With PBE+D3(BJ), we obtain for AlBNP (space group P6̄m2, hexagonal) a unit-cell parameter a of 3.163 Å and a lattice parameter c of 6.483 Å. Calculations on the point defect In_Cd in CdMgSSe (space group P3m1, trigonal) (substituted fraction x = 1/9) with PBEsol yield a unit-cell parameter a of 4.194 Å, a lattice parameter c of 6.728 Å, a mean dopant–neighbour distance over the 4 closest atoms of 2.608 Å and a ΔV/V (per-atom volumes) of 1.063 %.